Q: What does harmonic transition-state theory on RPBE//rev-vdW-DF2 give for CO2(ads) → CO(ads) + O(ads) on tetragonal WSi2(112) (Si termination, O precoverage 12.9 nm⁻²) (1.24 nm² cell) (remark: the surface itself rearranges; the layer rearranges into a higher form than its reference, and a lower one may exist; may include a further rebuilding of the surface; the reactant is unbound in this method, so this means little)?
A: The log10 kf(200 °C) in s⁻¹ is 0.5, the log10 kf(300 °C) in s⁻¹ is 2.9 and the log10 kf(400 °C) in s⁻¹ is 4.5.

Task: estimate the hybrid DFT (HSE06) result for a complex of F on the O site and Sc on the Hf site (FO–ScHf) in polar orthorhombic HfO2 (Pca2_1) (charge -1, spin 1/2, on the O site with 3 Hf at a mean 2.10 Å, about C1 symmetry, nucleus: Sc with 6 O at 2.11 to 2.36 Å and 1 F at 2.14 Å, part of the defect, 3.89 Å from the atom with the most spin) (remark: this charge is never the stable one; the electron may be partly the host's own).
Answer: net spin within the atom's Voronoi cell 0.007 electrons and d-orbital spin population in the atom's PAW sphere 0.006 electrons

Task: estimate the DFT (r2SCAN) result for a complex of Al on the La site and Ge on the La site (AlLa–GeLa) in A-type La2O3 (in its lowest form at each charge) (remark: depends on the cell's size; not checked against measurements).
Answer: charge-state -3 relaxation volume, Fermi level pinned to the valence band edge 8.6 Å^3, relaxation volume of the defect with charge -3, electron chemical potential at the CBM 7.7 Å^3, dE_f/dε_∥ ((001) biaxial strain, tension positive, charge state -3, EF = E_VBM) -167 meV/%, rate of change of the formation energy with uniaxial-stress tensile strain along [100], q = -3, Fermi energy at the valence band edge, lowest value over orientations -97 meV/% and max ∂E_form/∂ε for [100] uniaxial stress, tension positive, maximum taken over orientations, charge state q = -3, εF = VBM 2 meV/%

Task: estimate the transition-state theory on HSE06-D3(BJ)//r2SCAN+rVV10 result for the etch step (*O)3Si(OH) + HCl(g) → (*O)3SiCl + H2O(g) (HCl replacing OH) on amorphous SiO2 with 1.4 × 10¹⁴ free OH groups/cm² (at the Si that starts bonded to O at 1.62, O at 1.64, O at 1.64 and O at 1.66 Å, whose 1.62 Å bond breaks, 1.45 nm² cell) (remark: r2SCAN+rVV10 missed its lab check on barriers; one patch of a glass that a learned potential made; one site of one small amorphous model; other bonds change too; the surface is metastable, as it has a lower form).
Answer: base-10 logarithm of the first-order rate constant in s⁻¹ for reaction of the adsorbed reactant at 25 °C -10.3, base-10 logarithm of the first-order rate constant in s⁻¹ for reaction of the adsorbed reactant at 250 °C -0.8 and base-10 logarithm of the first-order rate constant in s⁻¹ for reaction of the adsorbed reactant at 600 °C 4.3

Q: What does r2SCAN ΔSCF on r2SCAN+rVV10 geometries give for a surface Ru atom (bonded to 9 Ru, and to 2 C of the adsorbate; 0.1 Å above the adsorbate-free surface's top heavy atom) beside intact adsorbed CoCp2 on pristine Ru(0001) (coverage 0.99 per nm²) (remark: its lab check passed, but had no case like this; may be in another magnetic state)?
A: The EB(Ru 3d5/2) (EF = 0, calibrated to one experimental line) is 279.31 eV, the Ru 3d5/2 CLS relative to the substrate component is -0.69 eV, the initial-state component of the Ru 3d5/2 binding energy shift with respect to the substrate line is -0.38 eV and the final-state term of ΔEB(Ru 3d5/2) relative to the substrate peak is -0.31 eV.

Task: estimate the LAK on r2SCAN geometries result for an O atom (bonded to 3 In and 1 Zn at 1.98 to 2.26 Å) in amorphous ternary oxide containing indium and zinc in a mole ratio of 1 to 3 (defect-free, quenched sample 7) (remark: such values missed their lab check; a learned potential made the glass; the sign means little, as η is near 1).
Answer: ¹⁷O quadrupole coupling C_Q (eQV_zz/h) 2.11 MHz

Task: estimate the hybrid DFT (HSE06) result for Rh on the Al site (RhAl) in corundum (Al2O3) (charge -1, spin 1/2, about C1 symmetry, nucleus: O with 3 Al at 1.77 to 1.89 Å and 1 Rh at 2.16 Å, 2.16 Å from the atom with the most spin).
Answer: isotropic hyperfine interaction with the oxygen-17 nucleus -76.7 MHz, ¹⁷O dipolar hyperfine coupling T (A∥ = a_iso + 2T) -14.0 MHz, ¹⁷O nuclear quadrupole coupling e²Qq/h 2.17 MHz, asymmetry parameter of the electric-field-gradient (EFG) tensor 0.57, net spin within the atom's Voronoi cell 0.082 electrons and s-orbital spin population in the atom's PAW sphere 0.009 electrons

Q: What does r2SCAN on r2SCAN+rVV10 geometries give for an Al atom (bonded to 2 C, and to N of the surface) of intact adsorbed AlEt3 on pristine AlN(10-10) (coverage 1.08 per nm²) (remark: partly dissociated, with a bond stretched by over 18%; at best metastable, as a reacted form is lower)?
A: The Bader effective charge of aluminum in the ground state is 2.30 e, the Bader atomic charge q(Al) in the core-hole final state, hole charge counted is 2.31 e and the adsorbate's uptake of Bader electrons in response to core ionisation (overstates the charge transfer) is 0.28.

Q: What does DD-RSH-CAM give for Ce on the Si site (CeSi) in ZrSiO4 (I4_1/amd) (remark: less sure for a partly filled d or f shell; a charge may not be stable; the carriers may be the host's own; not checked against measurements)?
A: The double donor level (+2/+1) above Ev is 2.22 eV, the double donor level (+2/+1) below Ec is 5.78 eV, the double acceptor level (-1/-2) above Ev is 7.29 eV, the double acceptor level (-1/-2) below Ec is 0.71 eV, the triple acceptor level (-2/-3) above Ev is 7.40 eV and the triple acceptor level (-2/-3) below Ec is 0.60 eV.

Task: estimate the rev-vdW-DF2 result for an ordered monolayer of the carboxylic acid C7H5F9O2 (R-COOH → RCOO* + ½ H2, R = 1H,1H,2H,2H-perfluorohexyl) on clean RuAl(110) (2.28 molecules per nm², 2 per cell) (remark: this kind of calculation missed its lab check; r2SCAN+rVV10's magnetism here may be an artefact; such tilts were far too large).
Answer: avg. tail tilt vs. surface normal 64.5 deg

Task: estimate the RPBE//r2SCAN+rVV10 result for the etch step (*N)SiF3 + HF(g) → *NH + SiF4(g) (HF breaking the last Si-N back bond, with a neighbouring group of the surface as the proton's relay; once the site has reacted with 2 HF) on β-Si3N4(0001) with a mixed termination of 6.0 OH nm⁻² and 6.0 NH nm⁻² (1.50 nm² cell) (remark: not checked against measurements; the surface is metastable, as it has a lower form).
Answer: reactant adsorption energy (negative if bound) -0.30 eV, ΔE (separated reactants → separated products) -1.00 eV, energy of reaction for the most favourable site examined, with reactants and products at infinite separation -1.15 eV and final-state energy relative to the separated reactants (products still adsorbed) -0.86 eV

Task: estimate the LAK on r2SCAN geometries result for the 12 Zn atoms in amorphous In-Ga-Zn oxide (In:Ga:Zn = 4:1:1) (defect-free, quenched sample 7) (remark: such values missed their lab check; a learned potential made the glass).
Answer: site-averaged absolute value of C_Q for ⁶⁷Zn (all Zn sites) 22.3 MHz, average magnitude of C_Q(⁶⁷Zn) for the 8 Zn atoms bonded to 4 O 21.7 MHz and average magnitude of C_Q(⁶⁷Zn) for the 3 Zn atoms bonded to 5 O 15.6 MHz

Q: What does RPBE at r2SCAN's lattice give for a complex of Si on the In site and a H interstitial (Si_In–H_i) in CuAu-I ordered In0.5Ga0.5As (In and Ga in alternate (001) planes (the real alloy is mostly random), charge 0, Cs symmetry, local vibrational mode: the 3rd highest of 5, a bend or wag of H across its bond to Si)?
A: The harmonic vibrational frequency (64-site supercell, single k-point) is 784 1/cm.

Q: What does CCSD(T)//ωB97X-D3(BJ) give for the gas-phase protolysis GeCl4 + HBr → GeBrCl3 + HCl (remark: the same calculation in ωB97M-V missed its lab check on activation energies; its basis overbinds saddles with such heavy atoms, so the barrier is probably too low)?
A: The singlet TS enthalpy relative to isolated reactants (T = 298 K) is 144.2 kJ/mol.

Task: estimate the DFT (r2SCAN) result for a complex of Ti on the Si site and a C self-interstitial (Ti_Si–C_i) in 4H-SiC (4H polytype, charge -2, on the Si site with 4 C at 1.88 to 1.89 Å and the C site with 4 Si at 1.88 to 1.90 Å).
Answer: net Bader charge of one carbon atom located 2.8 Å from the centre of the defect -2.60 e, mean Bader charge per atom for 3 Si atoms lying 2.9 Å from the defect center 2.74 e, net Bader charge of one carbon atom located 2.9 Å from the centre of the defect -2.74 e, net Bader charge of one carbon atom located 3.1 Å from the centre of the defect -2.74 e, net Bader charge of one silicon atom located 3.6 Å from the centre of the defect 2.71 e and net Bader charge of one carbon atom located 3.6 Å from the centre of the defect -2.71 e

Q: What does HSE06 on r2SCAN geometries give for an O atom (bonded to 3 In and 1 Zn; 3.11 Å from the defect) at an O vacancy with one H 4.0 Å away (charge -1; as H on metal; the missing O was bonded to 2 In and 2 Zn; the metals nearest to the vacant site are In at 1.3 Å, In at 1.7 Å, In at 2.8 Å, Zn at 3.8 Å and Ga at 3.8 Å) in a-InGaZnO (In:Ga:Zn = 3:1:2) (remark: such values missed their lab check; a learned potential made the glass; metals trap two of the electrons, and in HSE06 such forms are almost never as stable as charge +1; the sign means little, as η is near 1)?
A: The ¹⁷O quadrupole coupling C_Q (eQV_zz/h) is 1.82 MHz.

Task: estimate the PBEsol on r2SCAN geometries result for interstitial W diffusion in TiSi (Pnma) (axes b < c < a) (remark: not checked against measurements; a lower path may be missing).
Answer: migration energy along [010] 1.04 eV, migration energy for three-dimensional diffusion 1.54 eV, formation energy of the highest transition state for W migration, referenced to bulk W 6.76 eV and direct interstitial hopping barrier (no intermediate substitutional configuration) 0.33 eV

Q: What does DD-PBE0 on HSE06 geometries give for a complex of S on the O site and Zn on the Ga site (SO–ZnGa) in beta-Ga2O3 (C2/m) (charge 0, spin 1/2, on the Ga site with 4 O at a mean 1.84 Å and the O site with 3 Ga at a mean 1.91 Å, about Cs symmetry, nucleus: O with 2 Ga at 1.81 to 1.87 Å and 1 Zn at 1.87 Å, 3.02 Å from the atom with the most spin, mean of 2 alike) (remark: this charge is never the stable one)?
A: The isotropic hyperfine interaction with the oxygen-17 nucleus is -8.94 MHz, the ¹⁷O dipolar hyperfine coupling T (A∥ = a_iso + 2T) is -6.32 MHz, the ¹⁷O nuclear quadrupole coupling e²Qq/h is 5.92 MHz and the net spin within the atom's Voronoi cell is 0.035 electrons.

Q: What does r2SCAN with semicore states give for an O atom (bonded to 3 In and 1 Zn at 1.95 to 2.56 Å) in a-InGaZnO (In:Ga:Zn = 10:1:1) (defect-free, quenched sample 7) (remark: such values missed their lab check; a learned potential made the glass)?
A: The ¹⁷O quadrupole coupling C_Q (eQV_zz/h) is 2.10 MHz.

Task: estimate the DFT (r2SCAN) result for an extra O atom in amorphous Cu50Ta50 (in one cell, at the most stable site, with nearby atoms Ta 2.08, Ta 2.16, Ta 2.20, Ta 2.20, Ta 2.21 Å away) (remark: a most stable site has a host atom moved to another place, and a lower one may have been missed; a learned potential made the glass).
Answer: QTAIM charge on O -1.37 e, approximate volume change per added O atom 4.9 Å^3 and largest shift in a host atom's position (one copper atom) 4.63 Å

Task: estimate the PBEsol on r2SCAN+rVV10 geometries result for perovskite BaZrO3 with 1 Sc for Zr and 1 Nb for Zr in 8 formula units (lowest arrangement found, stress-free, space group C2/m, pseudocubic axes a ≤ b ≤ c) (remark: not checked against measurements; its symmetry isn't settled).
Answer: mean Z*aa(Nb) 7.34 e, bb component of the Born effective charge tensor averaged over Nb sites 7.34 e, average dynamical effective charge of niobium in the c direction 6.94 e, mean Z*aa(Sc) 4.77 e, bb component of the Born effective charge tensor averaged over Sc sites 4.77 e and average dynamical effective charge of scandium in the c direction 4.69 e

Task: estimate the B3LYP-D4/C-PCM result for the intermediate of HF/H3O⁺-mediated In-N bond scission in InF2(H2O)-NHIn(OH)2(H2O), a cluster model of InN, in aqueous solution (3 further explicit waters, etchant at 1 mol/L, its parts already together, a path on which the metal first binds the new group; at this point: with the bond whole and a new group other than water on the metal).
Answer: In–N(leaving group) distance 2.178 Å

Q: What does hybrid DFT (HSE06) give for S on Si's site next to Zn on Si's site in diamond cubic Si (Fd-3m) (charge +1, spin 1/2, about Cs symmetry, nucleus: Zn with 3 Si at 2.34 to 2.41 Å and 1 S at 2.59 Å, part of the defect, 2.41 Å from the atom with the most spin) (remark: probably depends on the cell's size; the sign means little, as η is near 1)?
A: The ⁶⁷Zn quadrupolar coupling constant CQ is -39.0 MHz and the asymmetry parameter of the electric-field-gradient (EFG) tensor is 0.93.

Q: What does LAK ΔSCF on r2SCAN geometries give for an In atom (with a share of the trapped electrons; neighbours O at 2.09, 2.13 and 2.19 Å; nearest metal Zn at 2.59 Å; 1.83 Å from the defect) at an O vacancy (charge 0; the missing O was bonded to 2 In, 1 Ga and 1 Zn; nearest metals In at 1.8 Å, Zn at 1.9 Å, In at 2.3 Å, Zn at 3.2 Å and Ga at 3.2 Å) in a-InGaZnO (In:Ga:Zn = 1:3:2) (remark: not checked against measurements; a learned potential made the glass; includes a lasting rearrangement of the glass)?
A: The ΔEB(In 3d) with respect to the pristine-film In average is -0.62 eV.